Computed values

Compound  Symmetry  Functional  Remark  Formation energy [eV per atom]
Ta6Ru5Rh  C2/m  MS1  doubtful: it includes the strain energy of another functional's geometry  -0.4
CaPdBN  P4/nmm  DFT-LDA  doubtful: it includes the strain energy of another functional's geometry  -1.1
Cu3AgCd2Ge2S4Se4  C2  HSE06 hybrid DFT  -  -0.5
Cs4Co2Se3SF2  Cm  r2SCAN+rVV10  doubtful: it includes the strain energy of another functional's geometry  -1.4
RhSbS  P2_13  DFT-LDA  doubtful: it includes the strain energy of another functional's geometry  -0.7
Hf6Sb2As  P-62m  vdW-DF  doubtful: it includes the strain energy of another functional's geometry  -0.4
Mg5ZnGe3O12  P1  DFT (PBEsol)  -  -2.2
CoRhPtAl4  C2/m  r2SCAN+rVV10  -  -0.8
SrMgHfPt2  I-4m2  r2SCAN+SOC  doubtful: it includes the strain energy of another functional's geometry  -0.9
Pb3SeTe2  Pmmn  SG4  doubtful: it includes the strain energy of another functional's geometry  -0.4
Y4As2SbBi  P2/m  PET-OMat-S (machine-learned potential)  -  -1.3
MnAg8Cu2  C2/m  r2SCAN meta-GGA  -  0.1
Ba2BiNbO6  C2/m  DFT-LDA  doubtful: it includes the strain energy of another functional's geometry  -2.9
Ni3Cu5In4  P-3m1  HSE06 hybrid DFT  doubtful: it includes the strain energy of another functional's geometry  -0.1
Rh3Ni7  C2/m  r2SCAN meta-GGA  doubtful  0.0
Fe2PtNi  I-4m2  PET-OMat-S (machine-learned potential)  -  -0.1